Computed values

formula; space group; case; theory; remark; result
AlH3(NMe3) adsorbed on bare Rh(111); -; coverage 1.01 per nm², intact; vdW-DF2; partly dissociated, with a bond stretched by over 18%; closest bonding distance of adsorbate Al to surface Rh 2.43 angstrom
the reaction Ti(NH3)Br4* → Ti(NH2)Br4* + H* on N/Ti-terminated TiN(100); -; -; rev-vdW-DF2; a much lower path may exist; "nitrogen-hydrogen distance in the activated complex (bond being broken) 1.40 angstrom; rigid-slab imaginary frequency at the first-order saddle point, given as a positive number 1418 1/cm; net Bader charge of the adsorbate at the transition state -0.71 e; zero-point energy correction to the forward activation energy -0.16 eV"
tetragonal SrTiO3; I4/mcm, no. 140; point defect V_Ti, charge -1, spin 1/2, about C1 symmetry, nucleus: O with 2 Ti at 1.86 to 2.06 Å and 3 Sr at 2.70 to 2.84 Å, 2.9 Å from the atom with the most spin; r2SCAN on HSE06 geometries; "this charge is never the stable one; the state is in doubt; some of the distortion may be the host's own; in a test radical the isotropic part was over 25% off the all-electron value"; "isotropic hyperfine parameter a for ¹⁷O -6.48 MHz; anisotropic ¹⁷O hyperfine coupling constant b (A∥ = a + 2b) -3.88 MHz"
non-crystalline In-Ga oxide of metal composition In:Ga = 3:1; -; O atom (neighbours Ga at 1.85 Å (which has 4 O), In at 2.11 Å (6 O), In at 2.20 Å (6 O)), no defects, quench #3, broadening = 1 eV, energy calibrated to expt. ZnO peak; LAK with a full core hole on r2SCAN geometries; "such values missed their lab check; a learned potential made the glass"; "oxygen K-edge photoabsorption onset (defined by σ reaching 0.25 Mb) 531.59 eV; center of gravity of the O K-edge absorption from 528 to 548 eV 538.27 eV; photon energy of the 1st of 3 absorption maxima at the oxygen K edge 533.5 eV; photon energy of O K-edge absorption peak 2 of 3 535.5 eV; O K-edge absorption peak energy (3rd of 3 peaks) 539.5 eV"